HSEsol+SOC predicts that Zn3Cu (P6_3/mmc) has a volume of 13.1 Å³/atom.
DFT-HSE06 gives Hf3Zn2CdGa6 (C2/m) a volume of 17.1 Å³/atom.
DFT-r2SCAN predicts that La2AlNiO6 (C2/m) has a formation energy of -3.01 eV/atom.
DFT (LDA) gives Ca4NAsTe (Cmcm) a theoretical smallest direct gap of 0.873 eV.
PET-OMat-S (machine-learned potential) gives MnInAl2 (I4/mmm) a formation energy of 0.05 eV/atom.
DFT-HSE06 predicts that Ni3Zn (P4/mmm) has a lowest optical phonon at the zone centre (negative if imaginary) of 152.3 cm⁻¹.
DFT (LDA) predicts that AgNCO (Cmcm) (-2% biaxial strain in the (100) plane) (remark: doubtful: it relaxed to a cell whose proportions differ from the given one's by over 8%) has a theoretical smallest direct gap of 2.070 eV.
SevenNet-l3i5+D3(BJ) (machine-learned potential) predicts that BaSrCa2Ge2 (Pmn2_1) has a lowest optical phonon at the zone centre (negative if imaginary) of 50.69 cm⁻¹.